First-principles data

1. Ni substituting for Al at the Σ5 (310)[001] symmetric tilt grain boundary in CsCl-type RuAl, 1.18 solute atoms per nm²: DFT (LDA) (remark: the functionals differ on the solute's moment) magnetic moment at the Ni solute site 0.00 μ_B